formula & space group & case & functional & remark & result & expt. \\
\hline
La$_{3}$Mg$_{3}$Ni$_{2}$Au & Pnma, #62 & - & DFT-r2SCAN & - & formation energy from the elements -0.37 eV atom⁻¹ & - \\
GaAs containing 10^20.35 Be atoms/cm³, grown at 900 °C and anion richness 0.7 (0 = anion-poor, 1 = anion-rich) & - & - & VASP (PBEsol with hybrid band edges) & in holes, at the solubility limit & log₁₀(doping limit/cm⁻³) 20.26 & - \\
magnesium-doped c-GaN grown at 750 °C (anion share 1) with a doping level of 10^15 cm⁻³ & - & - & HSE (33% exact exchange) & - & acceptor level above the valence band maximum 0.351 eV & - \\
rock-salt ScC & Fm$\bar{3}$m, #225 & - & r2SCAN+rVV10 & - & formation energy from the elements -0.28 eV atom⁻¹ & - \\
Li$_{2}$CaO$_{2}$ & P$\bar{3}$m1, #164 & - & DFT-r2SCAN & - & self-trapping energy of the hole polaron 0.40 eV; self-trapped hole level depth 1.68 eV & - \\
CdCl$_{2}$ & I$\bar{4}$2d, #122 & - & r2SCAN+rVV10 & - & formation energy from the elements -1.31 eV atom⁻¹ & CdCl2 (R-3m): formation enthalpy = -389 kJ/mol, or -1.344 eV/atom (298 K) \\
NaLaGe & Pnma, #62 & - & DFT-r2SCAN & - & mass per unit volume 4.77 g cm⁻³; signed distance to the hull of all other phases (positive above) 86 meV atom⁻¹; cohesive energy 3.54 eV atom⁻¹; total density of states (TDOS) at E$_{F}$ 0.03 per eV per atom & - \\
PbAsO$_{3}$Cl & P$\bar{3}$, #147 & (0001)-oriented surface & r2SCAN+rVV10 & - & IE (semilocal DFT) 7.16 eV; electron affinity (semilocal DFT) 4.12 eV & - \\